First-principles data

Formula  Case  Method  Remark  Result
Ni-site Co at the commensurate NiAl(110)/3C-SiC(111) heterointerface, Si-terminated on the SiC side  most open Ni site, solute density 1/1.16 nm⁻², coincidence cell 10:14, twist 10.9°, ε(SiC) = 1.4%, -0.6%  r2SCAN meta-GGA  not checked against measurements; an idealized interface, with no sites tried inside the SiC  segregation energy from a substitutional site in bulk NiAl (negative if bound) -0.01 eV
Cu substituting for Al at the coincidence interface of NiAl(110) with N-terminated wurtzite AlN(0001̄)  substitutional at the Al site under greatest compression, 0.93 nm² per solute, 8:11 supercell matching, rotation 12.4°, in-plane strain in AlN of 3.7% and -2.7%  r2SCAN meta-GGA  not checked against measurements; an idealized interface, with no sites tried inside the AlN  segregation energy from a substitutional site in bulk NiAl (negative if bound) 0.08 eV
Ta substituting for Ni at the Σ9 (221)[1-10] symmetric tilt grain boundary in CsCl-type NiAl  one solute atom per 0.74 nm²  r2SCAN meta-GGA  not checked against measurements  segregation energy from a substitutional site in bulk NiAl (negative if bound) (most stable site) -1.44 eV